When LaYBi2 [R-3m] is calculated with DFT-PBEsol, the wavenumber of the lowest-lying optical phonon at the Brillouin zone centre (negative if imaginary) is 84.68 cm^-1. We ran PET-OMat-S (machine-learned potential) on NaGeSb [P6_3mc] (+2% (0001) biaxial strain) and found that its wavenumber of the lowest-lying optical phonon at the Brillouin zone centre (negative if imaginary) is 29.61 cm^-1. When GaAlB3N5 [R3m] is calculated with SevenNet-l3i5 (machine-learned potential), the wavenumber of the lowest-lying optical phonon at the Brillouin zone centre (negative if imaginary) is 124.5 cm^-1. When Al5N2As3 [R3m] is calculated with PET-MAD-S 1.6 (machine-learned potential), the wavenumber of the lowest-lying optical phonon at the Brillouin zone centre (negative if imaginary) is 57.67 cm^-1. We ran DFT-PBEsol on CdBiS2I [C2/m] (on the lattice of MgBiS2I) and found that its wavenumber of the lowest-lying optical phonon at the Brillouin zone centre (negative if imaginary) is 33.23 cm^-1. We ran BEEF-vdW on nickel germanide [P6_3/mmc] and found that its wavenumber of the lowest-lying optical phonon at the Brillouin zone centre (negative if imaginary) is 158.7 cm^-1. We ran DFT-HSE06 on intermetallic WRh4 [I4/mmm] and found that its wavenumber of the lowest-lying optical phonon at the Brillouin zone centre (negative if imaginary) is 96.35 cm^-1. We ran DFT-PBEsol on CuGaSeTe [I2_12_12_1] (+2.4% biaxial strain in (100), no Poisson relaxation) and found that its wavenumber of the lowest-lying optical phonon at the Brillouin zone centre (negative if imaginary) is 61.58 cm^-1.